Simulation summary

Within G0W0@ωB97X-D3(BJ)//ωB97X-D3(BJ), gaseous GeCl(NH2) (name: amidochlorogermanium) is found to have a negative of the energy of occupied level 1 relative to vacuum, counted from the highest, degenerate levels grouped of 10.0 eV, a negative of the energy of occupied level 2 relative to vacuum, counted from the highest, degenerate levels grouped of 10.5 eV, a negative of the energy of occupied level 3 relative to vacuum, counted from the highest, degenerate levels grouped of 11.5 eV, a negative of the energy of occupied level 4 relative to vacuum, counted from the highest, degenerate levels grouped of 11.8 eV, a negative of the energy of occupied level 5 relative to vacuum, counted from the highest, degenerate levels grouped of 13.3 eV and a negative of the energy of occupied level 6 relative to vacuum, counted from the highest, degenerate levels grouped of 17.2 eV.
The etch step (*N)2(*NH)HfF + HCl(g) → (*N)2HfClF···*NH2 (HCl adding across the Hf-N back bond (to *NH); Hf in place of the reacting Si atom; the site also has a dative bond to *NH) on β-Si3N4(0001) with 6.0 NH2 and 6.0 NH per nm² (1.50 nm² cell) was studied in r2SCAN+rVV10 (remark: not checked against measurements), where its relative energy of the product (separated reactants = 0) equals -1.53 eV.
Within transition-state theory on HSE06-D3(BJ)//r2SCAN+rVV10, the reaction O-H* + AsCl3 → O-AsCl2* + HCl (first ligand exchange) on hydroxylated monoclinic HfO2(-111), with 2.3 terminal OH and 2.3 bridging OH per nm² (1.31 nm² cell) (remark: r2SCAN+rVV10 missed its lab check on barriers; the products lie above the transition state; the reference surface relaxed to a lower form; the surface rearranged as it relaxed) is found to have a log_10 k(100 °C) for barrier crossing by the adsorbed reactant (k in s⁻¹) of 7.2, a log_10 k(200 °C) for barrier crossing by the adsorbed reactant (k in s⁻¹) of 8.3, a log_10 k(300 °C) for barrier crossing by the adsorbed reactant (k in s⁻¹) of 9.0 and a log_10 k(400 °C) for barrier crossing by the adsorbed reactant (k in s⁻¹) of 9.5.
Within ωB97X-D3(BJ), the homogeneous gas reaction in which Ga(CH3)3 and GeH4 swap ligands to yield GaH(CH3)2 and GeH3CH3 is found to have a d(Ga–H) of the new bond in the first product of 1.58 Å, a Mayer bond order between the newly bonded Ga and H atoms in the first product of 0.94, a charge on Ga in the first product from Hirshfeld population analysis of 0.47 e, a length of the newly formed Ge–C bond in the second product of 1.95 Å, a BO_Mayer(Ge–C) of the new bond in product 2 of 1.06 and a q(Ge) (Hirshfeld, second product) of 0.28 e.
Within rev-vdW-DF2, the reaction AlH(CH3)2* → AlH(CH3)* + CH3* on Al/Sc-terminated Al3Sc(111) precovered with 10.3 Sc per nm² (1.16 nm² cell) (remark: this method missed its lab check on clean surfaces' barriers; the program warned about an electronic state; it may split as it lands; further bonds break past the saddle) is found to have an activation barrier relative to the adsorbed reactant of 0.18 eV.
An ordered monolayer of the carboxylic acid C5H10O2 (R-COOH → RCOO* + ½ H2, R = butyl) on bare θ-TaN(0001), Ta termination (molecules packed at 5.38 per nm², 2 to a cell) was studied in rev-vdW-DF2 (remark: not checked against measurements; the uncoated surface has a lower, rebuilt form; a carboxylate has bent over, and binds through its carbon too), where its per-molecule reaction energy ΔEr (from the uncoated surface and gaseous reactant, ΔEr < 0 favorable) equals -3.03 eV and its ΔE_rxn per unit area (vs uncoated surface + gas, negative if exothermic) equals -16.3 eV/nm².
The reaction Si-CH3 + CH3OH → Si-OCH3 + CH4 of one molecule with one Si-CH3 bond in hydrogenated amorphous silicon-carbon alloy (a-SiC:H) with 42 at.% H (model composition Si40C44H60) (one Si–C site (1.87 Å) chosen for a low transition state, Si attacked and bonded to 1 H and 3 C, C leaving and bonded to 3 H and 1 Si at 107°, 112° and 114° to the bond) was studied in transition-state theory on r2SCAN+rVV10 (remark: not checked against measurements; the glass is a bond-switching model; no tunnelling or back reaction), where its log10(A/s⁻¹) at 900 °C (ZPE term included in A) equals 13.1.
Within HSE, a C–Hf defect pair (C_N–Hf_Al) in wurtzite AlN (minimum-energy configuration at every charge state) (remark: not checked against measurements) is found to have a thermodynamic transition level ε(+1/0) relative to the valence band maximum at a hydrostatic volumetric strain of -1.5% of 1.037 eV, a thermodynamic transition level ε(+1/0) relative to the valence band maximum at a hydrostatic volumetric strain of +1.5% of 1.027 eV, a thermodynamic transition level ε(+1/0) relative to the valence band maximum under -2% biaxial strain in the (001) plane of 1.190 eV, a thermodynamic transition level ε(+1/0) relative to the valence band maximum under +2% biaxial strain in the (001) plane of 0.900 eV, an ε(+1/0) − E_VBM for the lowest-energy orientation under [100] uniaxial stress at -1% strain of 1.062 eV and an ε(+1/0) − E_VBM for the lowest-energy orientation under [100] uniaxial stress at +1% strain of 1.004 eV.
An O atom (neighbours Zn at 1.86 Å (which has 3 O), In at 2.06 Å (5 O), In at 2.22 Å (6 O); 3.01 Å from the defect) at an O vacancy with one H 2.7 Å away (charge 0; as H on metal; the missing O was bonded to 2 In and 1 Zn; the metals nearest to the vacant site are In at 1.7 Å, Zn at 2.1 Å, In at 2.2 Å, In at 3.1 Å and Zn at 3.7 Å) in amorphous oxide of In and Zn in the atomic ratio 1:1 was studied in HSE06 on r2SCAN geometries (remark: a learned potential made the glass; this form is never the stable one in HSE06), where its atomic s spin population ρs in the PAW sphere equals 0.002 electrons and its p component of the local spin magnetization in the PAW sphere equals 0.027 electrons.
Si on C's site next to vanadium (V, which isn't a vacancy) on Si's site in 4H-SiC (P63mc) (4H polytype, charge 0, Cs but nearly C3v symmetry, atom: the defect's Si, with 3 Si and 1 V as neighbours) was studied in HSE06 at r2SCAN's lattice, where its Einstein frequency along the stiffest axis (all other atoms fixed) equals 478 1/cm.
the transition state for the protolysis reaction RuF5 + (CH3)2NNH2 → Ru(CH3N(CH3)NH)F4 + HF in the gas phase (via the spin-doublet route) was studied in ωB97X-D3(BJ), where its Ru···F separation in the bond undergoing cleavage equals 2.06 Å, its breaking-bond Ru-F MBO equals 0.49, its H···N separation in the bond undergoing cleavage equals 1.17 Å, its breaking-bond H-N MBO equals 0.59, its r_Ru–N (forming bond) equals 2.01 Å and its MBO of the forming Ru–N bond equals 1.26.
Pt dissolved in NbSi2 (P6222) (rich limits from the elemental reference phases or the onset of spontaneous vacancy formation, neglecting secondary compound phases) was studied in optB86b-vdW on r2SCAN geometries (remark: not checked against measurements), where its equilibrium activation energy for diffusion by the interstitial mechanism, relative to its most stable site (Nb-rich limit) equals 3.79 eV and its equilibrium activation energy for diffusion by the interstitial mechanism, relative to its most stable site (Si-rich limit) equals 3.67 eV.
the gas-phase dissociation Fe(CO)4(NMe3)⁻ (in loosely held pieces) → Fe(CO)3(NMe3)⁻ + CO was studied in ωB97M-V//ωB97X-D3(BJ) (remark: not checked against measurements; the double hybrid and the other functionals disagree; spin-contaminated), where its fragmentation energy at 0 K equals 1.49 eV.
An O atom (bonded to 2 In and 1 Ga at 1.85 to 2.21 Å) in amorphous In-Ga oxide (In:Ga = 1:5) (defect-free, quenched sample 5) was studied in HSE06 on r2SCAN geometries (remark: such values missed their lab check; a learned potential made the glass), where its ¹⁷O quadrupole coupling constant (C_Q) equals 5.98 MHz.
SiH3CH3* → CH3* + SiH3* on Cp-precovered (1.9 nm⁻²) Ni/Si-terminated NiSi(111) (supercell area of 1.54 nm²) was studied in rev-vdW-DF2 (remark: this method missed its lab check on clean surfaces' barriers; an adsorbed state may be short-lived; only an estimate, as no saddle converged), where its activation barrier relative to the adsorbed reactant equals 0.97 eV.
Within GGA-PBEsol, the Cl interstitial in C-type Y2O3 (in the lowest-energy configuration along its migration path) (remark: a rival form or path lies close; not checked against measurements) is found to have a relaxation volume in charge state +1 with the Fermi level at the valence band maximum of 18.7 Å³ and a V_rel (q = +1, EF = CBM) of 22.8 Å³.
Within r²SCAN, an ordered alloy with hafnium at a site fraction x = 1/8 on the titanium sublattice of TiN (Fm-3m) (neutral Ti7HfN8 cell of symmetry Fm-3m, in tension along [100], other stresses relaxed) is found to have an energy relative to the unstrained structure at 13.8% tensile strain of 187.6 meV/atom, an energy relative to the unstrained structure at 15% tensile strain of 211.9 meV/atom and an energy relative to the unstrained structure at 17.5% tensile strain of 259.6 meV/atom.
Within CCSD(T)//ωB97X-D3(BJ), the gas-phase DI process e⁻ + Si(NiPr2) → Si + NiPr2⁺ + 2e⁻ accompanied by isomerization of the fragment ion (remark: not checked against measurements) is found to have a thermochemical onset at 0 K of 8.56 eV.
Within ωB97X-D3(BJ), the reactant-side complex (gas-phase ligand exchange, WO2Cl2 + Al(C2H5)3 → WO2(C2H5)Cl + Al(C2H5)2Cl) (spin-zero state) is found to have an Al–Cl distance (bond formed in the reaction) of 3.92 Å and a MBO of the Al–Cl bond that forms in the reaction of 0.00.
Within r²SCAN, an O atom (bonded to 4 Ga; to 3 Ga without the defect; 2.94 Å from the defect) at an O vacancy with one H 2.9 Å away (charge -1; as H on metal; the missing O was bonded to 3 Ga; the metals nearest to the vacant site are Ga at 1.6 Å, Ga at 1.6 Å, Ga at 2.1 Å, Ga at 3.4 Å and Ga at 3.4 Å) in amorphous Ga-Zn oxide (Ga:Zn = 5:1) (remark: not checked against measurements; a learned potential made the glass; metals trap two of the electrons; without the cell's charged background, about 0.2 eV higher per unit of positive charge; with the core hole its sign may differ) is found to have an O 1s XPS binding energy shift (initial-state approximation) referenced to the mean of all O sites in the defect-free film of -0.29 eV and an initial-state O 1s core-level shift (CLS) from the same atom's binding energy in the pristine structure of 0.29 eV.
Within ωB97M-V//r2SCAN+rVV10, the reaction Mg(OH)2* → Mg vacancy + Mg(OH)2(g) at a top Mg atom (originally bonded to 5 F) on (110) MgF2 surface (1.58 nm² supercell) (remark: not checked against measurements) is found to have a desorption energy of the volatile etch product of 6.16 eV.
A Ga–O defect pair (Ga_Al–O_i) in alpha-Al2O3 (charge -1, spin 1/2, about C1 symmetry, nucleus: Al with 6 O at 1.83 to 2.05 Å, 1.85 Å from the atom with the most spin) was studied in PBEsol on HSE06 geometries (remark: this charge is never the stable one; the isotropic part lacks core polarization), where its a_iso(²⁷Al) equals -12.5 MHz and its ²⁷Al anisotropic hyperfine constant b (A∥ = a + 2b) equals 0.78 MHz.
Within r²SCAN, an In atom (bonded to 5 O at 2.07 to 2.32 Å) in amorphous oxide of In and Zn in the atomic ratio 5:1 (quenched, defect-free, sample ID 6) (remark: such values missed their lab check, which had only other elements; a learned potential made the glass) is found to have a ¹¹⁵In nuclear quadrupole coupling constant (C_Q) of -247 MHz and an asymmetry parameter of the nuclear quadrupole interaction of 0.69.
Sb diffusing interstitially in Pd2Si (P-62m) was studied in r²SCAN, where its Bader charge of Sb in the lowest-energy configuration equals 0.53 e, its magnetic moment of Sb in the lowest-energy state equals 0 Bohr magnetons, its relaxation volume in the lowest-energy state equals 26.1 Å³, its shortest Sb-Pd distance in the lowest-energy state equals 2.52 Å and its shortest Sb-Si distance in the lowest-energy state equals 2.96 Å.